First-principles data

Within rev-vdW-DF2, the TiCl3 adsorbate on the N/Ti-terminated TiN(100) facet is found to have a change in zero-point energy upon adsorption of 0.04 eV, a Bader net charge Q_ads of -0.42 e, an adsorbate-induced work function change, one adsorbate per 1.07 nm² of 0.87 eV and a highest harmonic vibrational frequency of the adsorbate of 377 cm^-1.
RuO4 adsorbate on a clean RuO2(110) substrate (coverage 0.85 per nm², intact) was studied in rev-vdW-DF2 (remark: the same calculation in r2SCAN+rVV10 missed its lab check), where its adsorption energy E_ads (negative = exothermic) equals -2.51 eV.
Within r2SCAN molecular dynamics, one impact of a neutral 4 eV Xe atom on Pt(111) without adsorbates (incident at 45° from the normal, on a line that passes 0.94 Å from Pt at the top and 1.90 Å from Pt at the top, slab at 0 K) (remark: not checked against measurements; the total energy wasn't well conserved; the error in the total energy is over a tenth of the energy lost; one trajectory, not a mean) is found to have a kinetic energy of the reflected xenon atom of 2.49 eV and an energy ratio E_1/E_0 of the scattered Xe projectile of 62.2 %.
Within ωB97M-V//ωB97X-D3(BJ), the gas-phase electron-impact dissociative ionization WF3(OH) + e⁻ → F⁺ + WF2(OH) + 2e⁻ (remark: not checked against measurements; a ground state's spin is unsure) is found to have a thermodynamic threshold (T = 0 K) of 23.00 eV.
Within PBE0-D3(BJ)//ωB97X-D3(BJ), RuH(g) + e⁻ → Ru⁻(g) + H(g) (remark: not checked against measurements; an atom's spin-orbit lowering may be too small) is found to have a thermodynamic threshold (T = 0 K) of 1.78 eV.
gaseous AlMeEt (name: ethyl(methyl)aluminium) was studied in ωB97M-V//ωB97X-D3(BJ), where its r.m.s. radius of the attached electron's orbital in the geometry-optimised anion equals 2.2 angstrom.
A Zn atom (neighbours O at 1.93, 1.94 and 1.99 Å; H at 1.72 and 1.90 Å; nearest metal Ga at 2.91 Å; 1.72 Å from the defect) at an O vacancy holding two H (charge 0; as two H on metals; the missing O was bonded to 2 In and 2 Zn; nearest metals Zn at 1.8 Å, In at 2.2 Å, In at 2.4 Å, Zn at 3.0 Å and Ga at 3.4 Å) in amorphous In-Ga-Zn oxide (In:Ga:Zn = 1:1:2) was studied in LAK on r2SCAN geometries (remark: such values missed their lab check; a learned potential made the glass), where its C_Q(⁶⁷Zn) equals 15.0 MHz and its quadrupolar asymmetry parameter η_Q equals 0.47.
Within r2SCAN-D4//ωB97X-D3(BJ), the gas-phase dissociation InEt(hmds) → InEt + hmds (hmds: bis(trimethylsilyl)amido) (remark: not checked against measurements) is found to have a dissociation energy at 0 K of 2.12 eV.
Within ωB97M-V//PBE0-D3(BJ), the gas-phase reaction Zr(OMe)4 + H2O → Zr(OH)(OMe)3 + MeOH (remark: not checked against measurements; the saddle lies below the separated products; the reactants first form a complex; the barrier from the reactants' complex may be much higher) is found to have an enthalpy of activation at 298 K (one step, relative to separated reactants) of -7.2 kJ/mol, a one-step Gibbs free energy barrier at 298 K and 1 bar relative to the separated reactants of 34 kJ/mol, a one-step Gibbs free energy barrier at 500 K and 1 bar relative to the separated reactants of 62 kJ/mol and a one-step Gibbs free energy barrier at 700 K and 1 bar relative to the separated reactants of 89 kJ/mol.
Within PBEsol on r2SCAN geometries, the ISF lying in the (111) plane of cubic InAs [F-43m, No. 216] (under 3% tensile strain along the plane's normal, counting the work against that constant stress) (remark: not checked against measurements) is found to have a planar fault energy of 27.5 mJ/m².
one Cr atom on free-standing graphene with a single C vacancy, at 2% biaxial tension (where it lands, in a periodic sheet of 71 atoms) was studied in r2SCAN+rVV10, where its WF, atom side equals 4.00 eV.
A Zn atom (bonded to 4 O; 3.41 Å from the defect) at interstitial H (charge -1; as H on metal; nearest metals Ga at 1.6 Å, Zn at 2.0 Å, Ga at 2.7 Å, Ga at 2.8 Å and Zn at 3.0 Å) in amorphous InGaZnO4 (cooled at 3 K/ps) was studied in HSE06 on r2SCAN geometries (remark: such values missed their lab check; a learned potential made the glass; usually not the lowest form at this charge; the sign means little, as η is near 1), where its C_Q(⁶⁷Zn) equals -34.0 MHz.
An H atom (neighbours Zn at 1.75 Å (which has 4 O), In at 1.89 Å (5 O); nearest O at 2.52 and 2.62 Å) at an O vacancy holding two H (charge 0; as two H on metals; the missing O was bonded to 2 In and 1 Ga; nearest metals Ga at 1.8 Å, In at 2.1 Å, Zn at 3.0 Å, In at 3.2 Å and Zn at 3.4 Å) in amorphous In-Ga-Zn oxide (In:Ga:Zn = 5:1:6) was studied in LAK on r2SCAN geometries (remark: such values missed their lab check, which had only other elements; a learned potential made the glass; includes a lasting rearrangement of the glass), where its ²H quadrupole coupling constant C_Q equals 0.042 MHz and its quadrupolar asymmetry parameter η_Q equals 0.77.
B-substituted wurtzite GaN (4.17% cation-site substitution) (stress-free, one quasi-random Ga46B2N48 cell, single domain) was studied in PBEsol (remark: not checked against measurements), where its elastic stiffness coefficient c11 (Voigt notation) equals 353 GPa, its elastic stiffness coefficient c12 (Voigt notation) equals 130 GPa, its elastic stiffness coefficient c13 (Voigt notation) equals 95 GPa, its elastic stiffness coefficient c33 (Voigt notation) equals 392 GPa and its elastic stiffness coefficient c44 (Voigt notation) equals 95 GPa.
A surface Ru atom (bonded to 9 Ru, and to Cl and Hf of the adsorbate; level with the adsorbate-free surface's top heavy atom) beside reacted HfCp2Cl2 (split into C10H10ClHf (on Ru) and Cl (on Ru)) on uncovered (0001) face of ruthenium (coverage 0.99 per nm²) was studied in r2SCAN ΔSCF on r2SCAN+rVV10 geometries (remark: its lab check passed, but had no case like this; other products may be lower), where its Ru 3d5/2 core-level binding energy relative to E_F (calibrated against one experimental peak) equals 279.74 eV, its Ru 3d5/2 relative binding energy (substrate line set to zero) equals -0.25 eV, its initial-state contribution to the substrate-referenced ruthenium 3d5/2 binding-energy shift equals -0.20 eV and its relaxation contribution to the Ru 3d5/2 chemical shift with respect to the substrate peak equals -0.05 eV.
Within r2SCAN, O vacancy with 2 added H atoms near the amorphous Al2O3/amorphous InGaZn4O7 interface (0.4 Å into the amorphous Al2O3 from interface 2) (remark: one site in one model; one charge is only metastable; the passivant doesn't stay bonded at the defect; a nearby site is lower; a lower state of another sort isn't counted; includes a wider rearrangement of the stack; an unsure charge correction; the same calculation in HSE06 missed its lab check) is found to have a thermodynamic charge-state transition energy (+4/+2) measured from the valence band top of amorphous InGaZn4O7 of 1.61 eV.
A Zn atom (neighbours O at 1.90 and 1.92 Å; nearest metal Zn at 2.83 Å; 1.67 Å from the defect) with the most spin in its sphere at an O vacancy (charge +1; the missing O was bonded to 1 Ga and 3 Zn; nearest metals Zn at 1.7 Å, Zn at 1.7 Å, Zn at 2.5 Å, Ga at 2.8 Å and Zn at 3.1 Å) in a-InGaZnO (In:Ga:Zn = 1:3:6) was studied in HSE06 on r2SCAN geometries (remark: not checked against measurements; a learned potential made the glass; the isotropic part lacks core polarization; this form is never the stable one in HSE06), where its ⁶⁷Zn isotropic hf coupling equals 459 MHz, its ⁶⁷Zn hyperfine coupling A_xx (smallest-magnitude principal value) equals 448 MHz, its zinc-67 principal hyperfine parameter A of intermediate magnitude equals 451 MHz and its ⁶⁷Zn hyperfine principal value (largest in magnitude) equals 479 MHz.
The band of the bend of SiH bonded to two Ge and Si (2 modes per cell) at the reacting site after the step GeH4(g) → GeH3* + H* (at the two atoms of one dimer (bare Si and bare Si)) on clean Si0.5Ge0.5(001)-2×1 (2.5 nm² cell) was studied in r2SCAN+rVV10 (remark: the product may have lower forms), where its intensity-weighted mean harmonic frequency equals 612 cm^-1 and its harmonic frequency ω of the deuterated analog (D for H) equals 459 cm^-1.
Within r2SCAN, a Zn atom (bonded to 3 O; to 5 O without the defect; 1.96 Å from the defect) at an O vacancy (charge 0; the missing O was bonded to 1 In, 1 Ga and 2 Zn; nearest metals Ga at 1.7 Å, Zn at 1.9 Å, Zn at 2.0 Å, In at 2.9 Å and Ga at 3.2 Å) in a-InGaZnO (In:Ga:Zn = 4:2:3) (remark: such values missed their lab check; a learned potential made the glass; the sign means little, as η is near 1) is found to have a C_Q(⁶⁷Zn) of -14.0 MHz and a quadrupolar asymmetry parameter η_Q of 0.95.
Within HSE06 + Boltzmann transport with a constant relaxation time, tetragonal LaIrSi3 [I4mm, No. 107] (r2SCAN structure) (remark: the same calculation in r2SCAN missed its lab check on Hall coefficients for a constant mean free path) is found to have a 295 K ordinary Hall coeff. (low field, B along a, − for electrons, + for holes) of 0.861 ×10⁻¹⁰ m³/C, an initial slope dρ_H/dB of the ordinary Hall resistivity at 295 K for B ∥ c (negative if electron-like) of 3.01 ×10⁻¹⁰ m³/C and a direction-averaged initial slope dρ_H/dB of the ordinary Hall resistivity at 295 K (negative if electron-like) of 1.58 ×10⁻¹⁰ m³/C.
Within r2SCAN, an O vacancy in an W(110)/amorphous Al2O3/W(110) stack with 6.2 more O per nm² (1.4 Å from the electrode's outer plane at interface 2, at a site bonded to 1 Al + 3 W, 8.8×10¹³ per cm²) (remark: one site in one model; only its sign was checked against measurements) is found to have an electron Schottky barrier shift (positive if the effective work function rises) of -0.03 eV.
SiH4 on GaN(10-10) where each outermost Ga holds one OH and each outermost N holds one H (coverage 1.01 per nm², intact) was studied in r2SCAN+rVV10, where its shortest adsorbate-surface Si(ads)···H(surf) contact (non-bonded) equals 2.88 angstrom and its maximum adsorption-induced Si–H bond length change equals 0.003 angstrom.
the gas-phase dissociative ionization e⁻ + VMe3 → VMe2⁺ (rearranged) + CH3 + 2 e⁻ was studied in ωB97M-V//ωB97X-D3(BJ) (remark: not checked against measurements), where its thermodynamic threshold (T = 0 K) equals 8.74 eV.
The reaction O-H* + HfCp(OMe)3 → O-Hf(OMe)3* + CpH (HfCp(OMe)3 = (cyclopentadienyl)trimethoxohafnium) on β-Si3N4(0001) slab carrying 6.0 OH and 6.0 NH surface groups per nm² (1.50 nm² cell) was studied in HSE06-D3(BJ)//r2SCAN+rVV10 (remark: r2SCAN+rVV10 missed its lab check on barriers; a higher saddle may lie on the way; the slab has a lower form), where its activation barrier relative to the adsorbed state equals 1.13 eV and its transition-state level, with the zero of energy at the separated reactants equals -0.08 eV.
fully dehydroxylated, siloxane-bridged α-quartz SiO2(0001) following uptake of 2.8 HCl/nm² on the clean surface (1.44 nm² cell) was studied in r2SCAN+rVV10 (remark: a rebuilt layer, which a real surface needn't reach; from a provisional projection), where its ICOHP_avg,before of retained O–Si back bonds for surface O that ends up bonded to 1 added H equals -8.97 eV and its mean ICOHP of the intact O–Si back bonds after modification, for surface O bonded to 1 added H equals -9.31 eV.
Within r2SCAN + defect scattering theory, off-center substitutional N at the Al site in trigonal Ni2Al3 [P-3m1, No. 164] (the 1a Al site) (remark: not checked against measurements) is found to have a direction-averaged residual resistivity per atomic percent in the dilute limit of 39.4 μΩ cm per at.%, a specific residual resistivity along the a axis (dilute limit) of 28.4 μΩ cm per at.% and a specific residual resistivity along the c axis (dilute limit) of 61.3 μΩ cm per at.%.
Ni2Zn3Si [Fd-3m] (r2SCAN structure) was studied in LAK + Boltzmann transport with a constant mean free path (remark: not checked against measurements), where its orbital MR (B ⊥ I, Bλ = 100 T nm, three-axis average) equals 3.4 %, its orbital MR (B ⊥ I, Bλ = 1000 T nm, three-axis average) equals 48 %, its orbital LMR at B × MFP = 100 T nm (mean of three axes) equals 2.0 % and its orbital LMR at B × MFP = 1000 T nm (mean of three axes) equals 33 %.
a single N-for-Ti substitution 4.7 Å under the terminating Si plane of C54 TiSi2(111) (axes a < b < c, N relaxes off the site) was studied in rev-vdW-DF2 (remark: the clean surface is partly reconstructed), where its N height above the topmost atoms of the clean surface equals -3.29 angstrom, its deviation of the nitrogen atom from the regular lattice position equals 1.81 angstrom, its nearest N–Si separation equals 1.83 angstrom, its nearest N–Ti separation equals 2.08 angstrom, its N Bader charge equals -2.11 e and its Δr_max (host atoms) equals 0.49 angstrom.
Within LAK, F_N in a stack of (010)-oriented m-HfO2 between (001)-oriented TiN electrodes (in the electrode's outer plane at interface 1, at a site bonded to 5 Ti, 9.4×10¹³ per cm²) (remark: one site in one model; not checked against measurements) is found to have a formation energy at the Fermi energy of the electrode, using F2 and N2 molecules as chemical potential references of -1.41 eV.
Within PBEsol on r2SCAN+rVV10 geometries, a slab model of the orthorhombic Pca21 Hf0.5Zr0.5O2 (011) surface (free-standing, 8 cation layers) (polar axis c, Hf and Zr in alternate planes, with 1 × (F⁻ added on the positive face and O replaced by F on the negative face) per 37 Å² cell) (remark: not checked against measurements; rough, as the bare film leaves this phase) is found to have a reaction energy ΔE_r of the bare film with HF, releasing H2O, per pair of charges placed on the faces (negative if exothermic) of -1.792 eV.
Within HSE06-D3(BJ)//r2SCAN+rVV10, the reaction [C5H7O2]* + MoO2Cl2 → Cl* + [C5H7O2]MoO2Cl* at a full inhibitor layer of acetylacetone (enol) (bound by Hacac + OH* → C5H7O2* + H2O; 3.0 per nm²), less one molecule per cell, on hydroxylated monoclinic ZrO2(-111), with 4.5 bridging OH per nm² (1.33 nm² cell) (remark: not checked against measurements; the reference layer relaxed to a lower form) is found to have a transition-state level, with the zero of energy at the separated reactants of -0.47 eV, an activation barrier relative to the adsorbed state of 1.19 eV and a final-state energy with products adsorbed, relative to reactants at infinite separation of -0.77 eV.
Within RPBE//rev-vdW-DF2, the splitting of surface-bound BOC(CH3)(CHC(CH3)(O)) into surface-bound acac and one B adatom on the (111) face of Cu (acac: acetylacetonate) (remark: not checked against measurements) is found to have a reaction energy relative to isolated adsorbed species, without coadsorbate interactions of 2.07 eV.